First-principles data

zinc-blende CuCl, (110) slab, 5.7-Å-thick slab by DFT-PBE → mean NN distance 2.271 Å, geometric slab thickness excluding atomic radii 4.356 Å, minimum interatomic distance 2.245 Å
tetragonal AlZnMn$_{2}$ [P4/mmm], (110) slab, 7.7-Å-thick slab by DFT-PBE → mean NN distance 2.608 Å, geometric slab thickness excluding atomic radii 6.022 Å, minimum interatomic distance 2.588 Å
cinnabar-type HgSe [P3$_{1}$21], (10$\bar{1}$0) slab, 9.8-Å-thick slab by DFT-r2SCAN → mean NN distance 2.513 Å, geometric slab thickness excluding atomic radii 8.898 Å, minimum interatomic distance 2.500 Å
hcp Ni [P63/mmc], (11-20) surface, 6.2 Å film by DFT-PBE → mean NN distance 2.395 Å, geometric slab thickness excluding atomic radii 4.765 Å, minimum interatomic distance 2.383 Å
monoclinic PdNi$_{2}$Sb$_{4}$ [C2/m], (001) slab, 10.6-Å-thick slab by DFT-PBEsol → mean NN distance 2.553 Å, geometric slab thickness excluding atomic radii 8.801 Å, minimum interatomic distance 2.425 Å
NiAs-type PdSb, (10$\bar{1}$0) slab, 10.6-Å-thick slab by DFT-PBEsol → mean NN distance 2.683 Å, geometric slab thickness excluding atomic radii 9.037 Å, minimum interatomic distance 2.670 Å
orthorhombic Sn$_{3}$Se$_{2}$Te [Immm], (100) slab, 4.4-Å-thick slab by DFT-r2SCAN → mean NN distance 2.791 Å, geometric slab thickness excluding atomic radii 2.169 Å, minimum interatomic distance 2.742 Å
monoclinic BiAlCo$_{2}$ [P2$_{1}$], (001) slab, 5.0-Å-thick slab by DFT-PBE → mean NN distance 2.423 Å, geometric slab thickness excluding atomic radii 4.492 Å, minimum interatomic distance 2.334 Å